Computed values

1. free-standing TiO$_2$ in the rutile structure (P42/mnm, (110) slab, thickness = 6 cation layers), Sc-doped on Ti sites in a 2×1 cell, 2 Sc and 1 O vacancy per 38 Å² cell, bare, dopants in the outermost cation layer: r2SCAN+rVV10 (remark: not checked against measurements; the k-mesh can miss a band edge) ionization potential (IP) at the face nearest the dopants 6.88 eV, ionisation potential of the surface furthest from the dopants 7.55 eV, electron affinity (EA) at the face closest to the dopants 4.61 eV, far-side electron affinity 5.28 eV, calculated E$_g$ (counting any surface states) 2.3 eV
2. free-standing GeO$_2$ in the rutile structure (P42/mnm, (101) slab, thickness = 6 cation layers), (2×1) surface cell, 2 extra O in peroxide form per face per 46 Å²: r2SCAN+rVV10 (remark: the same calculation in HSE06 missed its lab check; the k-mesh can miss a band edge) mean bulk-based ionization potential (IP) of the top and bottom surfaces 9.08 eV